{"compound": "ZrHfSiGeTe8", "system": "two-dimensional structure, ε = +2% along the shortest lattice translation, zero transverse strain", "method": "HSE06@PBE", "electron affinity [eV]": 3.76}